Calculated properties

We ran v2-sregTM on BaPdAlSi2 (100) [I-4m2] (6.4 Å thick film) and found that its work function is 3.65 eV. We ran r2SCAN on Rh4Pt5Zn (110) [P4/mmm] (5.8 Å thick film) and found that its work function is 5.31 eV. When La2SbSe (11-20) [R-3m] (4.4 Å thick film) is calculated with HSEsol, the work function is 2.85 eV. When Y2Ni2Te (11-20) [P-6m2] (8.0 Å thick film) is calculated with HSE06, the work function is 3.53 eV.